| compound | symmetry | method | remark | net spin moment [μB per atom] |
|---|---|---|---|---|
| triclinic Fe(NH3)(NH2)Cl | P1, no. 1 | r2SCAN+rVV10 | - | 0.00 |
| monoclinic Cs2MnP2O7 | Cm, no. 8 | HSE06 | - | 0.00 |
| CsMnFeTe3 | C2/m | r2SCAN+rVV10 | - | 0.00 |
| LaZnSn2 | I4/mmm | r²SCAN | - | 0.00 |
| Li2Cu5S5 | P3m1 | r²SCAN | - | 0.00 |
| triclinic MnCr2V3O6(OH)6 | P1, no. 1 | r2SCAN+U+rVV10 | the magnetic order is undecided | 0.08 |
| mixed-valence perovskite CsAuCl3 | - | HSEsol | - | 0.00 |
| Li8GdCu | P4mm | r²SCAN | - | 0.03 |
| tetragonal BaLaCu4O8 | I-4, no. 82 | r²SCAN | - | 0.07 |
| NpOsPt | P3m1 | PBE | - | 1.22 |
| orthorhombic Mg4CdZnN4 | Cmmm, no. 65 | r²SCAN | - | 0.00 |
| trigonal LiCaAlAs2 | P3m1, no. 156 | r²SCAN | - | 0.00 |
| Rb3ScNb2O8 | P-3m1 | r2SCAN+rVV10 | - | 0.00 |
| monoclinic Si3BN5 | C2/m, no. 12 | r²SCAN | - | 0.00 |
| Bi | Im-3m | r2SCAN+rVV10 | - | 0.00 |
| tetragonal Hg2SnS4 | I-4, no. 82 | r2SCAN+rVV10 | - | 0.00 |
| orthorhombic NiNbSe2 | Pmna, no. 53 | r2SCAN+rVV10 | - | 0.00 |
| tetragonal VNF | P42/m, no. 84 | PBE | - | 0.33 |
| rhombohedral Cs7Na5Ce4F24 | R3m, no. 160 | r2SCAN+U | the magnetic order is undecided | 0.10 |
| TmNiSb | F-43m | PBE | 4f moments left out | 0.00 |
| ZrPd2Zn | P63/mmc | PBEsol | - | 0.00 |
| trigonal Fe3Br5F | P31m, no. 157 | r2SCAN+U+rVV10 | - | 0.00 |
| orthorhombic Pd6Pt2Se | Cmmm, no. 65 | PBE | - | 0.00 |
| tetragonal Pt3Ag | I4/mmm, no. 139 | r²SCAN | - | 0.17 |
| cubic CaCr3O4 | Pm-3n, no. 223 | r²SCAN | - | 0.00 |
| Ta5NbMn6C2 | I41md | r²SCAN | - | 0.32 |
| Sm2RhIn | Fm-3m | PBE | 4f moments left out | 0.00 |
| triclinic BaCdAu2(CN)6 | P1, no. 1 | r²SCAN | - | 0.00 |
| monoclinic BiI (bismuth monoiodide) | P21/m, no. 11 | r2SCAN+rVV10 | - | 0.00 |
| tetragonal Pd8In2Se | P4/mmm, no. 123 | r²SCAN | - | 0.00 |
| cubic CrMn | Fd-3m, no. 227 | r²SCAN | - | 0.00 |
| orthorhombic MnNbAsO2 | Ama2, no. 40 | r²SCAN | - | 0.00 |